MnInAsO5 (P4/nmm) by r2SCAN+U+rVV10 → formation energy -1.69 eV per atom